[HSE06+D3] CS2 in Pnma: ρ = 1.415 g/cm^3, mean NN distance = 1.542 Å, cell parameter a = 8.964 Å, cell length b = 6.862 Å, c-axis lattice parameter = 5.808 Å, mean first-shell distance at the S site = 1.542 Å [lab value: CS2 (Cmce): density = 1.554 g/cm³]